Calculated properties

Q: What does r2SCAN give for Fᵢ in indium gallium zinc oxide (InGaZnO₄) in No. 10 (with its cations ordered, in its lowest form at each charge) (remark: not checked against measurements)?
A: The relaxation volume (charge -1, Fermi level at the valence band top) is 5.8 Å³, the relaxation volume (charge -1, Fermi level at the conduction band bottom) is 2.7 Å³, the slope of the formation energy with tensile biaxial strain in the (001) plane (charge -1, Fermi level at the valence band top) is -197 meV/% and the slope of the formation energy with tensile strain under uniaxial stress along [100] (charge -1, Fermi level at the valence band top) is -41 meV/%.

Task: estimate the r²SCAN on r²SCAN+rVV10 geometries result for a C atom (in C11H24N3Zr; bonded to 3 H and N; C-N 1.47 Å; one of 4 alike) of reacted ZrCp(NMe2)3 (turned into C11H24N3Zr (with H from the slab, on O)) on OH-terminated amorphous SiO₂ (4.1 OH nm⁻²) (coverage 0.69 per nm²) (remark: one small patch, and a learned potential made the glass; the surface is metastable, as it has a lower form; other products may be lower).
Answer: Bader charge of C (ground state) 0.39 e, Bader charge of C (with the core hole, counting its charge) -0.77 e, adsorbate's gain of Bader electrons with the core hole (which overstates the charge transfer) 0.03 and range of the initial-state C 1s shifts over the like atoms (highest less lowest) 0.26 eV